- Li3LuBr6 (C2): r2SCAN+rVV10 electron eff. mass (10° off the (100) normal) 1.1 m_0, electron effective mass along the b axis 1.2 m_0, me* (10° from [001]) 1.3 m_0
- NiAlCrO4 (P4_1, tetragonal): r2SCAN+U me* in the ab plane 12 m_0, effective mass of electrons along the crystallographic c axis 8.4 m_0
- SrIn2SnO6 (R3, rhombohedral): r²SCAN me* in the ab plane 0.25 m_0, effective mass of electrons along the crystallographic c axis 0.27 m_0
- Sr2YInS5 (Cmc21): r²SCAN electron effective mass along a 0.25 m_0, effective mass of electrons along the crystallographic c axis 0.41 m_0, electron effective mass along the b axis 1.1 m_0
- C2H7N4NaO2 (Pnma, orthorhombic): r2SCAN+rVV10 electron effective mass along the b axis 3.4 m_0, effective mass of electrons along the crystallographic c axis 7.9 m_0, electron effective mass along a 14 m_0
- RbNa2Np2O7 (I4/mmm): r²SCAN me* in the ab plane 1.9 m_0
- Pb4AlSb3O13 (R3m, rhombohedral): r²SCAN me* in the ab plane 0.30 m_0, effective mass of electrons along the crystallographic c axis 0.28 m_0
- Na3LiNiSeO6 (C2, monoclinic): r2SCAN+U electron mass 3° off the [101] direction 0.53 m_0, electron effective mass along the b axis 0.59 m_0, electron mass 6° off the [10−1] direction 0.60 m_0
- BaMg2Hf2O7 (I4/mmm): r²SCAN me* in the ab plane 0.39 m_0, effective mass of electrons along the crystallographic c axis 6.3 m_0
- FrRb2PdF5 (P4/mbm, tetragonal): r²SCAN effective mass of electrons along the crystallographic c axis 18 m_0
- RbLiUTe3 (Cmcm, orthorhombic): r2SCAN+rVV10 effective mass of electrons along the crystallographic c axis 3.6 m_0, electron effective mass along a 6.1 m_0, electron effective mass along the b axis 8.0 m_0
- Sr8Cr3RuO16 (I422): r2SCAN+U me* in the ab plane 22 m_0
- DyYGeCl2 (P3m1): r2SCAN+rVV10 me* in the ab plane 0.23 m_0, effective mass of electrons along the crystallographic c axis 0.98 m_0
- AgMnBr3 (C2/m, monoclinic): r2SCAN+U+rVV10 me* at 2° from a 0.31 m_0, electron effective mass along the b axis 0.32 m_0, electron effective mass in a direction tilted 2 degrees from the perpendicular to the ab plane 0.45 m_0
- C4H12AgCsN2O8S4 (C2/c, monoclinic): r2SCAN+rVV10 electron effective mass along the b axis 0.78 m_0, effective mass of electrons along the crystallographic c axis 0.91 m_0, electron effective mass m* parallel to the reciprocal axis a* 1.1 m_0
- Tl6TeO6 (R-3, rhombohedral): r²SCAN me* in the ab plane 0.88 m_0, effective mass of electrons along the crystallographic c axis 0.69 m_0
- Zn3MnS4 (P3m1): r²SCAN me* in the ab plane 4.1 m_0, effective mass of electrons along the crystallographic c axis 5.7 m_0
- CaMg2Al2N4 (Cm, monoclinic): r²SCAN electron mass 22° off the [101] direction 0.30 m_0, electron effective mass along the b axis 0.35 m_0, electron mass 4° off the [10−1] direction 0.37 m_0
- Mg5FeCl12 (C2/m, monoclinic): r2SCAN+U+rVV10 electron effective mass along the b axis 4.9 m_0, electron effective mass along a 16 m_0
- C3H9ClN2O2 (P2_1, monoclinic): r2SCAN+rVV10 electron effective mass along the b axis 1.8 m_0, me* (2° from [001]) 8.0 m_0
- Pb2PaCl8 (C2/m, monoclinic): r2SCAN+rVV10 electron effective mass along the b axis 23 m_0
- C10H10F3NO7 (P-1, triclinic): r2SCAN+rVV10 me* at 2° from a 6.7 m_0
- C9H10NO12Pr (P-1): r2SCAN+rVV10 me* at 5° from a 2.5 m_0, electron effective mass in a direction tilted 13 degrees from the perpendicular to the ab plane 15 m_0
- KGeH3 (Pnma, orthorhombic): r²SCAN electron effective mass along a 0.44 m_0, electron effective mass along the b axis 1.9 m_0, effective mass of electrons along the crystallographic c axis 1.9 m_0
- NpOCl (R-3m, rhombohedral): r2SCAN+rVV10 me* in the ab plane 1.2 m_0, effective mass of electrons along the crystallographic c axis 34 m_0
- C20H12Cl2N2Pd (P-1): r2SCAN+rVV10 electron mass 4° off the [10−1] direction 1.2 m_0, electron effective mass me* (16° off the b-axis) 3.0 m_0, electron eff. mass (27° off the (100) normal) 8.8 m_0
- Ba2Cm(BO3)2Cl (P21/m): r²SCAN electron mass 5° off the [101] direction 0.61 m_0, electron effective mass along the b axis 0.69 m_0, electron mass 26° off the [10−1] direction 0.95 m_0
- Ag3WCl8 (C222, orthorhombic): r2SCAN+U+rVV10 electron effective mass along a 1.7 m_0, effective mass of electrons along the crystallographic c axis 2.6 m_0, electron effective mass along the b axis 4.2 m_0
- NaAgZrTe3 (P2_1/m, monoclinic): r2SCAN+rVV10 electron effective mass along the b axis 0.30 m_0, electron effective mass along a 0.44 m_0, electron effective mass perpendicular to the ab plane 3.7 m_0
- NbS2I2 (C2/m): r2SCAN+rVV10 me* at 8° from a 0.61 m_0, electron effective mass along the b axis 1.2 m_0, electron effective mass in a direction tilted 8 degrees from the perpendicular to the ab plane 2.0 m_0
- LiCe2CuO2Te2 (P-4m2, tetragonal): r²SCAN me* in the ab plane 3.6 m_0
- ScF3 (P6/mmm): r²SCAN me* in the ab plane 4.2 m_0, effective mass of electrons along the crystallographic c axis 1.2 m_0